Computed values

formula  case  method  remark  shortest bond length Si-Co [Å]  longest bond length Si-Co [Å]  bond length Si-Si [Å]  bond length Si-C (to the adsorbate) [Å]
bare CoSi2(111), ending in a Si-Co-Si trilayer  surface Si atom (bonded to 3 Co and 3 Si, and to C of the adsorbate; 0.1 Å below the adsorbate-free surface's top heavy atom) beside intact adsorbed NiCp2, coverage 0.91 per nm²  r2SCAN+rVV10  partly dissociated, with a bond stretched by over 18%  2.24  2.28  2.57  2.00